Simulation summary

KMgBiI6 in No. 149, +1.5% equibiaxial strain in (0001), other strain components zero
functional: r2SCANh
computed smallest direct gap: 3.748 eV

BaSrSe2O8 in No. 164
functional: DD-r2SCANH
computed smallest direct gap: 8.270 eV

In3GaPAs3 in P3m1
functional: DFT-HSE06
computed smallest direct gap: 0.580 eV

M-carbon (C) in C2/m
functional: GW (G0W0 from PBE)
computed smallest direct gap: 5.923 eV
measured: C (diamond, Fd-3m): smallest direct gap 7.3 eV (298 K)

InAlS2 in C2/c, on the lattice of InAlSe2
functional: DFT-PBEsol
computed smallest direct gap: 0.968 eV

C5H5Br2N in No. 29
functional: GW (G0W0 from r2SCAN)
computed smallest direct gap: 5.168 eV

K4Ta3NbO12 in No. 229, biaxially strained by +2% in the (111) plane
functional: HSE12
computed smallest direct gap: 3.622 eV

LaAlTa2O8 in No. 82
functional: DFT-PBEsol
computed smallest direct gap: 3.231 eV